Simulation summary

| formula | space group | method | remark | energy of mixing from Mg2Cu3Ga and Cd2Cu3Ga in the P63/mmc structure [meV/atom] |
|---|---|---|---|---|
| MgCdCu<sub>3</sub>Ga | P6<sub>3</sub>mc, no. 186 | optB86b-vdW | doubtful: it includes the strain energy of another functional's geometry | -19.31 |